scandium indium nitride ScInN2 (space group Pmm2), neutral indium vacancy (site 3 of 3), 24-atom cell
functional: PW91
calculated largest energy gap near the Fermi level: 1.405 eV
calculated energy gap between occupied and unoccupied states: 0.000 eV

lithium lanthanum titanium oxide LiLaTiO4 (space group P4/nmm), (100) facet, 7.5 Å film
functional: DFT (PBE)
ionization energy: 5.17 eV

PtAgCuZn intermetallic, thin film exposing the (110) face, about 9 Å thick (on the ordered crystal's own axes), with Au for the outermost Ag
functional: DFT (PBEsol)
nearest-neighbor distance averaged over all atoms: 2.596 Å
distance between the outermost atomic planes: 6.981 Å
distance from a substituted site to the nearest host atom in the film: 2.647 Å

Be2GaTi3 intermetallic (space group P-3m1), (10-10) facet, 14.6 Å film
functional: PET-MAD-S 1.6 (machine-learned potential)
surface formation energy: 2.16 J m⁻²